Calculated properties

Mn8Si(110) surface (I4/mmm) (20.8 Å thick layer) was studied in PBEsol (remark: doubtful), where its workfunction equals 4.83 eV.
AuAg(110) surface (Pmma) (12.2 Å thick layer) was studied in rev-vdW-DF2, where its workfunction equals 4.95 eV.
Ti2Ag5(110) surface (I4/mmm) (6.1 Å thick layer) was studied in HSE06, where its workfunction equals 4.02 eV.
Within PBEsol, IrRhAl4(010) surface (C2/m) (7.1 Å thick layer) is found to have a workfunction of 4.57 eV.
The (10-10) surface of ScPdGa (P-62m) (6.3 Å film) was studied in PBEsol, where its workfunction equals 3.77 eV.
Within PBEsol, Y2ZrSb3(001) surface (I4/mmm) (9.0 Å thick layer) is found to have a workfunction of 3.58 eV.
Within r2SCAN+rVV10, the (001) surface of alpha-Sr2CrO4 (I4/mmm) (18.8 Å film) is found to have a workfunction of 3.13 eV.
A P-for-Se substitution (site 4 of 4) in a sheet of Zr3TaSe8 (6.25% P doping) was studied in r2SCAN, where its workfunction equals 5.14 eV.
RuPS(001) surface (P21/c) (5.4 Å thick layer) was studied in PBEsol, where its workfunction equals 5.13 eV.
Ru3Co3Ni2Al4(100) surface (P2/m) (18.2 Å thick layer) was studied in r2SCAN (remark: doubtful), where its workfunction equals 4.81 eV.
Within HSE06, Pt5Pd3(110) surface (P4/mmm) (9.8 Å thick layer) is found to have a workfunction of 5.50 eV.
A 2D sheet of brucite-type H2CoO2 (1 ML) was studied in rev-vdW-DF2, where its workfunction equals 2.23 eV.
Within r2SCAN, the (010) surface of BaPt2GeBi (P21/m) (9.3 Å film) is found to have a workfunction of 3.47 eV.
The (010) surface of Y6As5Bi (C2/m) (6.2 Å film) was studied in PBEsol, where its workfunction equals 3.75 eV.
A (110)-oriented film of Ta4WRu (thickness ≈ 9 Å, Co substituted for the outermost Ru) was studied in HSE12s, where its workfunction equals 4.56 eV.
Within PBEsol, Ca2Ni2GaC(100) surface (Immm) (6.0 Å thick layer) is found to have a workfunction of 3.80 eV.
Within HSE03, the (110) surface of alpha-ZrSi (Pnma) (5.0 Å film) is found to have a workfunction of 4.14 eV.
MnCo4(110) surface (I4/m) (11.6 Å thick layer) was studied in r2SCAN, where its workfunction equals 4.52 eV.
Within r2SCAN, a (100)-oriented film of HfWTi2O8 (thickness ≈ 10 Å, indexed as {100} in the underlying tetragonal cell, Se substituted for the outermost O) is found to have a workfunction of 5.40 eV.
A (110)-oriented film of ScAu (thickness ≈ 14 Å, Mn substituted for the outermost Sc) was studied in PBEsol, where its workfunction equals 4.20 eV.
ZrIr6Al5(010) surface (Cmmm) (6.3 Å thick layer) was studied in LDA, where its workfunction equals 5.05 eV.
Zr2TiRuN4(100) surface (P21/m) (10.2 Å thick layer) was studied in HSEsol, where its workfunction equals 4.41 eV.
Within r2SCAN+SOC, the (100) surface of Ba2Sc2Sb2P (I4/mmm) (12.3 Å film) is found to have a workfunction of 2.75 eV.
Within PBEsol, Rh2Ga5(001) surface (C2/c) (7.1 Å thick layer) is found to have a workfunction of 4.36 eV.